DFT results

crystal  space group  system  functional  result
TaMo₆Cr  Cm  -  MACE-MPA-0 (machine-learned potential)  shear modulus (Hill average) 103.2 GPa; Young's modulus (Hill average) 277.1 GPa; highest zone-centre vibration of the computed cell 247.2 cm⁻¹; energy relative to the Cmmm order -2.042 meV/atom; Poisson's ratio (Hill average) 0.343; longitudinal speed of sound in a polycrystal 6.333 km/s
CuAgHgSiSe₂Te₂  C2  -  PET-OMat-S (machine-learned potential)  shear modulus (Hill average) 16.50 GPa; Young's modulus (Hill average) 44.16 GPa; Poisson's ratio (Hill average) 0.338; longitudinal speed of sound in a polycrystal 3.326 km/s; transverse speed of sound in a polycrystal 1.646 km/s; elastic Debye temperature 181.8 K
In2Ga2Bi2AsSb  C2  -  PET-OMat-S (machine-learned potential)  shear modulus (Hill average) 20.47 GPa; Young's modulus (Hill average) 51.93 GPa; Poisson's ratio (Hill average) 0.268; longitudinal speed of sound in a polycrystal 3.240 km/s; transverse speed of sound in a polycrystal 1.824 km/s; elastic Debye temperature 188.0 K
BaIn₂SnO₆  R3̄  in the SrIn₂SnO₆ lattice  DFT-PBEsol  shear modulus (Hill average) 48.94 GPa; Young's modulus (Hill average) 129.6 GPa; elastic constant C11 241.2 GPa; elastic constant C12 104.8 GPa; elastic constant C13 74.43 GPa
ordered AgBr₀.₅I₀.₅  P4/mmm  -  DFT (r2SCAN)  shear modulus (Hill average) 11.39 GPa; Young's modulus (Hill average) 31.38 GPa; elastic constant C11 55.93 GPa; elastic constant C12 36.72 GPa; elastic constant C13 32.48 GPa
Ta₃Co₂Cu₃  P6̄2m  -  EAM (force field)  shear modulus (Hill average) 55.00 GPa; Young's modulus (Hill average) 148.3 GPa; elastic constant C11 249.3 GPa; elastic constant C12 121.6 GPa; elastic constant C13 150.1 GPa; elastic constant C33 161.9 GPa
YHBrI  P3̄m1  -  optB88-vdW  shear modulus (Hill average) 20.01 GPa; Young's modulus (Hill average) 50.04 GPa; elastic constant C11 95.25 GPa; elastic constant C12 24.69 GPa; elastic constant C13 11.81 GPa
WO₃  R3̄c  in the TeO₃ lattice  DFT (r2SCAN)  shear modulus (Hill average) 101.1 GPa; Young's modulus (Hill average) 226.7 GPa; elastic constant C11 217.1 GPa; elastic constant C12 -40.24 GPa; elastic constant C13 83.63 GPa; elastic constant C33 313.4 GPa
La2Lu2SiGeO  Cmmm  -  SevenNet-l3i5 (machine-learned potential)  shear modulus (Hill average) 33.59 GPa; Young's modulus (Hill average) 90.11 GPa; highest zone-centre vibration of the computed cell 327.8 cm⁻¹; energy relative to the I4mm order 0.727 meV/atom; Poisson's ratio (Hill average) 0.342; longitudinal speed of sound in a polycrystal 4.282 km/s
Hf4Ta4Ti7Mn  P-43m  -  SevenNet-l3i5 (machine-learned potential)  shear modulus (Hill average) 14.62 GPa; Young's modulus (Hill average) 42.25 GPa; elastic constant C11 142.3 GPa; elastic constant C12 120.5 GPa; elastic constant C44 17.81 GPa; Poisson's ratio (Hill average) 0.445
CsPF₄  C2  -  PET-MAD-S 1.6 (machine-learned potential)  shear modulus (Hill average) 3.92 GPa; Young's modulus (Hill average) 10.82 GPa; Poisson's ratio (Hill average) 0.380; longitudinal speed of sound in a polycrystal 2.514 km/s; transverse speed of sound in a polycrystal 1.105 km/s; elastic Debye temperature 135.3 K
V₂Ta₃Nb₂C₇  R3m  -  PET-OMAD-S (machine-learned potential)  shear modulus (Hill average) 162.5 GPa; Young's modulus (Hill average) 411.2 GPa; elastic constant C11 501.4 GPa; elastic constant C12 172.1 GPa; elastic constant C13 208.5 GPa; elastic constant C33 448.6 GPa
YSn₃  Pm3̄m  in the USn₃ lattice  MACE-MPA-0 (machine-learned potential)  shear modulus (Hill average) 19.32 GPa; Young's modulus (Hill average) 53.65 GPa; elastic constant C11 91.77 GPa; elastic constant C12 74.53 GPa; elastic constant C44 32.87 GPa; Poisson's ratio (Hill average) 0.389
MgSb₂O₆  P4̄2₁m  in the MgBi₂O₆ lattice  DFT-PBEsol  shear modulus (Hill average) 60.71 GPa; Young's modulus (Hill average) 144.8 GPa; elastic constant C11 122.4 GPa; elastic constant C12 40.57 GPa; elastic constant C13 51.42 GPa; elastic constant C33 194.0 GPa
RuRe₃  P2₁/m  -  PET-OMat-S (machine-learned potential)  shear modulus (Hill average) 143.4 GPa; Young's modulus (Hill average) 374.5 GPa; Poisson's ratio (Hill average) 0.306; longitudinal speed of sound in a polycrystal 5.264 km/s; transverse speed of sound in a polycrystal 2.783 km/s; elastic Debye temperature 377.3 K
CsRbCdFeH₆  P3m1  in the CsRbMgFeH₆ lattice  DFT (r2SCAN)  shear modulus (Hill average) 13.79 GPa; Young's modulus (Hill average) 35.79 GPa; elastic constant C11 37.82 GPa; elastic constant C12 16.41 GPa; elastic constant C13 4.65 GPa
Sn₆SiO₈  F4̄3m  -  SevenNet-0 (machine-learned potential)  shear modulus (Hill average) 12.89 GPa; Young's modulus (Hill average) 33.05 GPa; elastic constant C11 37.86 GPa; elastic constant C12 18.95 GPa; elastic constant C44 15.86 GPa; Poisson's ratio (Hill average) 0.282
CdHgZnSe3  P3m1  on the lattice of CdHgZnS3  Stillinger-Weber (force field)  shear modulus (Hill average) 27.84 GPa; Young's modulus (Hill average) 75.21 GPa; elastic constant C11 113.3 GPa; elastic constant C12 59.48 GPa; elastic constant C13 68.11 GPa; elastic constant C33 146.3 GPa
antifluorite Li2Se  Fm-3m  -  DFT (r2SCAN)  shear modulus (Hill average) 27.88 GPa; Young's modulus (Hill average) 66.00 GPa; elastic constant C11 69.26 GPa; elastic constant C12 17.55 GPa; elastic constant C44 29.32 GPa
In₃Al₂N₂P₃  R3m  -  PET-MAD-S 1.6 (machine-learned potential)  shear modulus (Hill average) 44.70 GPa; Young's modulus (Hill average) 115.4 GPa; elastic constant C11 160.1 GPa; elastic constant C12 59.21 GPa; elastic constant C13 49.54 GPa; elastic constant C33 190.8 GPa
Mg4STe3  P3m1  -  DFT-PBEsol  shear modulus (Hill average) 11.85 GPa; Young's modulus (Hill average) 32.29 GPa; elastic constant C11 56.26 GPa; elastic constant C12 32.11 GPa; elastic constant C13 29.06 GPa
Mo₄NbN₄  I4/m  -  MACE-MPA-0 (machine-learned potential)  shear modulus (Hill average) 79.44 GPa; Young's modulus (Hill average) 219.5 GPa; elastic constant C11 469.2 GPa; elastic constant C12 236.9 GPa; elastic constant C13 186.8 GPa; elastic constant C33 624.9 GPa
In₆P₄SbAs  C222  -  GFN1-xTB (tight binding)  shear modulus (Hill average) 15.20 GPa; Young's modulus (Hill average) 42.13 GPa; Poisson's ratio (Hill average) 0.386; Vickers hardness (empirical estimate) 2.296 GPa; longitudinal speed of sound in a polycrystal 4.040 km/s; transverse speed of sound in a polycrystal 1.743 km/s
Zr₂CoIn₈  P4/mmm  -  PET-OMat-S (machine-learned potential)  shear modulus (Hill average) 30.58 GPa; Young's modulus (Hill average) 80.95 GPa; elastic constant C11 117.5 GPa; elastic constant C12 50.38 GPa; elastic constant C13 59.85 GPa; elastic constant C33 113.8 GPa